{"formula": "stishovite (SiO2)", "sg": "P42/mnm", "case": "(001) surface, 9.4 Å film", "xc": "HSE", "VBM depth below vacuum [eV]": 7.88, "experiment": "SiO2 (amorphous): ionisation energy = 9.4 eV"}
{"formula": "scandium aluminum phosphide ScAl2P3", "sg": "P-6m2", "case": "V_Al[0] center, 24-atom cell, from the pure elements", "xc": "r²SCAN", "defect formation enthalpy ΔHf [eV]": 3.48}